At the HSE06-D3(BJ)//r2SCAN+rVV10 level, the reaction O-H* + Ru(EtCp)(dmpd) → O-Ru(EtCp)* + Hdmpd (Ru(EtCp)(dmpd) = (2,4-dimethylpentadienyl)(ethylcyclopentadienyl)ruthenium) at a full inhibitor layer of bis(dimethylamino)dimethylsilane (bound by SiMe2(NMe2)2 + H* → SiC4H12N* + C2H7N; 2.1 per nm²) on amorphous SiO2 with 4.1 OH per nm² (1.45 nm² cell) (remark: not checked against measurements; one patch of a glass that a learned potential made; the slab has a lower form) shows a transition-state energy (relative to the separated reactants) of 0.52 eV, an activation barrier (from the adsorbed state) of 1.38 eV, a shift of the transition-state energy by the inhibitor (inhibited less uninhibited surface, each at its best site) of 1.07 eV, a reaction energy (from the separated reactants to the adsorbed products) of 0.40 eV and a reaction energy (from the separated reactants to the separated products) of 1.69 eV.